Computed values

compound; symmetry; system; theory; remark; result
Cu3AsTe4; I-42m; +3% shear strain between [110] and [001]; PET-OMat-S (machine-learned potential); -; "energy relative to the unstrained structure 1.575 meV per atom; shear stress 0.611 GPa"
CuSb; P2_1/m; 4 GPa; GGA-PBEsol; -; volume 18 Å³/atom
CrB3; R-3m; -; RPA@r2SCAN; -; heat of formation -0.2 eV per atom
SbInF6; R-3; -; SCAN; -; theoretical bandgap 3.6 eV
Rb2MoOCl5; I4mm; +2% biaxial strain in the (110) plane, other dimensions held; DD-r2SCANH; -; largest on-site spin moment 0.946 μB
BaAgSbO4; P-42c; -; SevenNet-0+D3(BJ) (machine-learned potential); -; "C11 40.13 GPa; C12 29.61 GPa; C13 33.70 GPa; C33 43.74 GPa; C44 -10.05 GPa"
Ba5Bi2OTe; P4/mmm; -; MACE-MPA-0 (machine-learned potential); -; incompressibility 30 GPa
NbPt2S4Se2; C2/m; -; LDA; -; theoretical bandgap 0.0 eV
CoTi2S4; C2/m; at 2 GPa; TM; -; theoretical bandgap 0.0 eV
HfGe; P6_3/mmc; -; HSE06; doubtful: it includes the strain energy of another functional's geometry; heat of formation -0.6 eV per atom
ScNi6Bi; P4/mmm; -; HSE06; -; theoretical bandgap 0.0 eV
BiS2; C2/m; at 1 GPa; GGA-PBEsol; -; reciprocal of the direction-averaged inverse hole effective mass 0.300 m0
C6H2B2Cl2S4; P-1; at 2 GPa; LDA; doubtful; reciprocal of the direction-averaged inverse hole effective mass 0.873 m0
LaFeCuAl5; Imm2; -; MACE-MPA-0 (machine-learned potential); -; incompressibility 94 GPa
Ta4Pd; I4/m; 2.5 GPa; HSE06; -; electronic density of states near the Fermi level (within about 0.2 eV) 0.670 states/eV per atom
STe2; Fmm2; -; RPA@r2SCAN; doubtful: it includes the strain energy of another functional's geometry; heat of formation 0.2 eV per atom
YLuC3N6; Cm; -; PET-OMAD-S (machine-learned potential); -; "G_VRH 36.85 GPa; polycrystalline Young's modulus (Hill) 98.47 GPa; Poisson's ratio from the Hill-averaged bulk and shear moduli 0.336; polycrystalline longitudinal sound velocity 5.591 km/s; shear sound speed (polycrystalline) 2.778 km/s; Θ_D (elastic) 403.9 K"
LiS; I4/mmm; -; GGA-PBEsol; -; electron effective mass 0.56 m0
Ti3Sn; Pm-3m; -; r2SCAN+SOC; doubtful; ⟨v_F⟩ 1.856 10⁵ m/s
half-Heusler MgCuSb; -; biaxial ε_∥ = +1.5%, (001) plane; r²SCAN; -; "density 5.784 g cm⁻³; mean nearest-neighbour distance 2.694 Å; minimum first-shell distance around Sb 2.694 Å; distance from Sb to its farthest first-shell neighbor 2.694 Å; strain along the (001) plane normal -1.320 %"
Sr3Zn4Si2; C2/m; -; SevenNet-0 (machine-learned potential); -; heat of formation -0.4 eV per atom
2H-MoTe2; P63/mmc; +3% shear strain between [11-20] and [0001]; LDA; -; "energy relative to the unstrained structure 1.857 meV per atom; shear stress 0.806 GPa"
Fe3Mn2Pt4Ag3; P2/m; -; GGA-PBEsol; -; "electronic density of states near the Fermi level (within about 0.4 eV) 0.976 states/eV per atom; spin polarization near the Fermi level -16.60 %; largest on-site spin moment 3.554 μB"
TiNbInC; P-3m1; -; GGA-PBEsol; -; lowest zone-center optical phonon frequency (negative if imaginary) 67.52 cm^-1